Calculated properties

formula  symmetry  functional  result
monoclinic Fe2VS4  Cm  r2SCAN  C46 0.6 GPa
cubic NbWCrMn  F-43m  r2SCAN  NN Nb–Mn separation 2.62 Å; NN W–Cr separation 2.62 Å
orthorhombic Zr2NbRh5  Pbam  r2SCAN  magnitude of the Nb quadrupole coupling constant 42.2 MHz; highest NQR transition frequency for Nb 6.80 MHz
CaIr2Ga2  P4/nmm  r2SCAN  bulk modulus 133 GPa
tetragonal HfNb2Ge2  P4/mbm  r2SCAN  CIE L* 77; CIELAB a* (+ red, − green) 1; b* coordinate in CIELAB colour space 3; CIE 1976 a,b chroma 3
monoclinic RbYHgO3  P2_1/m  r²SCAN shifted to the HSE06 gap  refractive index n (λ → ∞) 1.90; clamped-ion dielectric permittivity ε(∞) 3.62; refractive index at a wavelength of 589 nm 1.95; Δn(λ → ∞) 0.264; birefringence value (Δn) at λ = 589 nm 0.301; Vd 24
trigonal La2NiPt3In2  P3m1  r2SCAN  ε1 at 633 nm -2.0; dielectric loss factor ε″ at 633 nm wavelength 12
monoclinic Tl3GaCr2Te6  C2/m  HSE06  calculated Eg 0.00 eV
Ti4AuPN2  P-6m2  r2SCAN  atomic volume 12.7 Å3/atom
monoclinic Ni(NO3)2·2H2O  P2_1/c  r²SCAN+U+rVV10  O 2p orbital occupancy per atom 4.6; occupied O 2p band center relative to the valence band maximum -3.80 eV
rhombohedral Sr2LaIrO6  R-3  r2SCAN  O 2p orbital occupancy per atom 5.0; EF-referenced center of mass of the occupied O 2p partial DOS -3.39 eV
trigonal RbInVCl6  P-31c  r²SCAN+U+rVV10  electron eff. mass (ab plane) 1.1 mₑ; electron effective mass along the c axis 1.6 mₑ
TiVGeC  P63mc  r2SCAN  C11 293 GPa; C12 99.8 GPa; C13 126 GPa; C33 315 GPa; C44 147 GPa
trigonal Ag2FeScO4  P-3m1  r²SCAN+U  bulk modulus 141 GPa
CsK5I6  C2/m  r²SCAN+rVV10  calculated Eg 4.48 eV
orthorhombic SrAl2O4  Ama2  r2SCAN  Vzz(Sr) 6.18 ×10²¹ V/m²; asymmetry parameter of the electric field gradient at Sr 0.22; magnitude of the Sr quadrupole coupling constant 45.6 MHz; highest NQR transition frequency for Sr 7.57 MHz; Vzz(Al) 0.69 ×10²¹ V/m²; asymmetry parameter of the electric field gradient at Al 0.53
trigonal Cs3Tl(SeO3)2  P-3m1  HSE06  calculated Eg 4.02 eV
orthorhombic Sc2AuN  Cmcm  r2SCAN  μ0M 0.053 T; spin polarization of the density of states at the Fermi level -20 %
hexagonal LaCuAu  P-6m2  r2SCAN  reflectance trough wavelength 510 nm; reflectivity at the dip wavelength 39 %
BaSr2Pd  Cmcm  r²SCAN+rVV10  ΔEf -0.32 eV atom⁻¹
rhombohedral Ni2FePaO6  R3  r²SCAN+U  me* 23.00 mₑ
orthorhombic Cu2MgO4  Imma  r2SCAN  Cu 3d orbital occupancy per atom 9.0; EF-referenced center of mass of the occupied Cu 3d partial DOS -3.27 eV; O 2p orbital occupancy per atom 5.1; EF-referenced center of mass of the occupied O 2p partial DOS -3.30 eV
tetragonal Rb2NaZn2F7  I4/mmm  r²SCAN + spin-orbit coupling  VB spin splitting 0.00 meV; valence-band spin-splitting coefficient α 0.00 eV Å; conduction band spin-splitting energy 0.00 meV; spin-splitting parameter α of the conduction band 0.00 eV Å
monoclinic Ac2TiVO6  P2_1/c  r²SCAN+U  Ac 6d orbital occupancy per atom 1.1; occupied Ac 6d band center relative to the valence band maximum -5.46 eV; Ac 5f orbital occupancy per atom 0.4; occupied Ac 5f band center relative to the valence band maximum -4.90 eV; Ti 3d orbital occupancy per atom 1.9; occupied Ti 3d band center relative to the valence band maximum -5.65 eV
CaCu5  P6/mmm  r2SCAN  Ca-3d N(EF) per eV per Ca atom 0.39; Cu-3d N(EF) per eV per Cu atom 0.11
triclinic C14H12CaN2O10  P-1  r²SCAN+rVV10  C 2p orbital occupancy per atom 2.6; occupied C 2p band center relative to the valence band maximum -4.38 eV; O 2p orbital occupancy per atom 4.7; occupied O 2p band center relative to the valence band maximum -3.02 eV; N 2p orbital occupancy per atom 1.8; occupied N 2p band center relative to the valence band maximum -7.50 eV
triclinic KNaB12H12  P1  HSE06  calculated Eg 6.48 eV
tetragonal Sr3CaMg4  P4/mmm  r2SCAN  CIE L* 82; CIELAB a* (+ red, − green) -5; b* coordinate in CIELAB colour space 1; CIE 1976 a,b chroma 5
Tl2TeO3  P21/c  r²SCAN+rVV10  NN Te–O separation 1.88 Å; NN Tl–O separation 2.48 Å
tetragonal MnPt12Zn3  P4/mmm  r2SCAN  atomic volume 14.8 Å3/atom
orthorhombic Ba2Pd3As3  Immm  r2SCAN  unscreened Drude plasma frequency ħω_p 3.24 eV; minimum unscreened plasma energy over polarizations 2.64 eV; lowest plasmon energy 12.36 eV; solar absorptance of an opaque sample 55 %; visible transmittance T_vis at a film thickness of 10 nm 40 %; spectral extent of optical hyperbolicity 0.00 eV
orthorhombic BaCuCmS3  Cmcm  r2SCAN  electron effective mass me* along the a direction 0.41 mₑ; electron effective mass along [010] 0.82 mₑ; electron effective mass along the c axis 0.98 mₑ